Crystal & Case & Functional & Remark & Core-level Ru 3d5/2 binding energy (from the Fermi level, calibrated to one measured line) [eV] & Core-level Ru 3d5/2 binding-energy shift (relative to the substrate's own line) [eV] \\
\hline
(2×2)-O_hcp/Ru(0001) at θ_O = 0.25 & surface Ru atom (bonded to H and 9 Ru; 1.2 Å below the adsorbate-free surface's top heavy atom; one of 3 alike) beside intact adsorbed Hf(NEt2)4, coverage 0.57 per nm² & RPBE ΔSCF on r2SCAN+rVV10 geometries & its lab check passed, but had no case like this & 279.60 & -0.40 \\